cubic Hf2Zr6ON (Fm-3m) (+1% uniaxial strain along [110]) was studied in DFT (LDA), where its computed band gap equals 0.00 eV.

Within PBEsol+SOC, tetragonal CoPt2Pd (P4/mmm) (spins up-up-down-down) is found to have a magnetic moment of 0.00 μB/atom.

Within r2SCAN+D3(BJ), trigonal TiVSn2S8 (P-3m1) (-1.2% biaxial strain in the (0001) plane) is found to have a magnetic moment of 0.08 μB/atom.

Within TPSS, tetragonal CaNiSn (P4/nmm) is found to have a density of states within about 0.2 eV of the Fermi level of 0.716 states/eV per atom.

Within rVV10, monoclinic C22Br14 (C2/m) (remark: without LO-TO splitting) is found to have a highest zone-center phonon of 2187 cm-1.

Within TPSS, Al2Ga2N2PAs (Amm2) (Amm2 order with 50% unlike pairs) (remark: doubtful: it includes the strain energy of another functional's geometry) is found to have an energy relative to the Cm order of 2.408 meV/atom.

Within rigid-ion Morse (force field), trigonal SnGe2O6 (P-31m) (remark: without LO-TO splitting) is found to have a highest zone-center phonon of 884 cm-1.

GeSb4S7 (P-3m1) (+1.5% biaxial strain in the (0001) plane, other dimensions held) was studied in EV93, where its electron effective mass equals 0.28 m_e.

tetragonal RbKH2I4 (I422) (I422 order with 33% unlike pairs) was studied in MACE-MPA-0 (machine-learned potential), where its formation energy equals -0.89 eV/atom.

Within MS-B86bl, rhombohedral Sc2Au2Cd3 (R-3m) (-3.6% biaxial strain in the (0001) plane) is found to have a computed band gap of 0.00 eV.

B20-type MnGe (+3% uniaxial strain along [001]) was studied in DFT (PBEsol), where its volume equals 13.0 Å³/atom.

CdHg3Zn4S8 (P3m1) was studied in DFT (PBEsol), where its lowest optical phonon at the zone centre (negative if imaginary) equals 17.96 cm⁻¹.

Within rVV10, triclinic C6H6Ga2F2O4 (P-1) is found to have a shear modulus (Hill average) of 10.09 GPa, a Young's modulus (Hill average) of 26.43 GPa and a Poisson's ratio (Hill average) of 0.309.

Within SevenNet-0 (machine-learned potential), Rb2PdPtO4 (P1) is found to have a bulk modulus of 31 GPa.

Within PBEsol+DMFT, MgCdCo2Ni2In2 (P-4m2) (at 4 GPa) is found to have a largest lasting moment of a d shell in the paramagnet of 0.442 μB, a largest instantaneous moment of a d shell of 1.401 μB and a mass enhancement of the quasiparticles of 1.728.

An ultrathin sheet of Sn2GeSe6 (+0.5% biaxial strain in its plane) was studied in DFT (r2SCAN), where its computed band gap equals 0.71 eV.

Within DFT (r2SCAN), tetragonal Mn2CuIn3 (P4/mmm) is found to have a density of states within about 0.2 eV of the Fermi level of 0.510 states/eV per atom, a spin polarisation near the Fermi level of -31.65 % and a largest spin moment on one atom of 3.789 μB.

tetragonal Na2La2SbCl5 (I4/mmm) (at 1 GPa) was studied in r2SCAN+D3(BJ), where its volume equals 32.3 Å³/atom.

orthorhombic ScNbO4 (Cmmm) (-0.8% uniaxial strain along [100]) was studied in HLE16, where its hole mass (harmonic mean over directions) equals 2.665 m_e.

RbFeGaF6 (P312) was studied in PBE0, where its computed band gap equals 4.34 eV.

orthorhombic In2Ga2AlSb5 (C222_1) (+0.5% biaxial strain in the (001) plane) was studied in DFT (r2SCAN), where its longest distance from Al to its first shell of neighbours equals 2.684 Å.

Within DFT (LDA), hexagonal AuS (P6_3/mmc) is found to have a density of states within about 0.2 eV of the Fermi level of 0.664 states/eV per atom and a mean Fermi velocity of 4.901 10⁵ m/s.

Within DFT (PBEsol), wurtzite CdTe (P6_3mc) is found to have an elastic constant C13 of 28.11 GPa, an elastic constant C33 of 71.53 GPa, an elastic constant C44 of 11.81 GPa, a Poisson's ratio (Hill average) of 0.350, a longitudinal speed of sound in a polycrystal of 3.210 km/s and a transverse speed of sound in a polycrystal of 1.540 km/s. Experimentally, CdTe (F-43m) has a Poisson's ratio of 0.4. Experimentally, CdTe (zincblende, F-43m) has a longitudinal speed of sound of 3.4 km/s (300 K) and a transverse speed of sound of 1.7 km/s (300 K).

Within WC, monoclinic Pb2MgZnSe4 (Pm) is found to have a hole mass (harmonic mean over directions) of 0.633 m_e.